Calculated properties

O vacancy with added H near the interface of SiO2 on the polar faces of GaN, 0.7 Å into the amorphous SiO2 from interface 1, the Ga face, (0001), of GaN against SiO2
functional: HSE
remark: one site in one model; a metastable level; this method missed its lab check
ε(+1/0) − E_VBM, GaN: 2.82 eV

an O vacancy near the interface of Al2O3 on GaN(0001), 0.8 Å into the amorphous Al2O3 from interface 1, the Ga face, (0001), of GaN against Al2O3, at a site bonded to 2 Al + 1 Ga
functional: TASK
remark: one site in one model; a lower structure may be missing; the same calculation in HSE06 missed its lab check
ε(+2/0) − E_VBM, GaN: 1.64 eV

interstitial hydrogen close to the interface between pseudomorphic Al₀.₂₅Ga₀.₇₅N and GaN(0001), 5.0 Å into the Al0.25Ga0.75N from interface 1, the Ga face, (0001), of GaN against Al0.25Ga0.75N, bonded to 1 N at charge +1, bonded to 1 Al + 2 Ga at charge -1
functional: TASK
remark: one site in one model; one charge is only metastable; the same calculation in HSE06 missed its lab check
ε(+1/0) − E_VBM, GaN: 3.26 eV

interstitial H near the interface of Si3N4 on the polar faces of GaN, 2.5 Å into the amorphous Si3N4 from interface 2, the N face, (000-1), of GaN against Si3N4, bonded to 1 N at charge +1, bonded to 1 Si at charge -1
functional: r²SCAN
remark: one site in one model; one charge is only metastable; its depth differs with its charge; the same calculation in HSE06 missed its lab check
ε(+1/-1) − E_VBM, GaN: 2.72 eV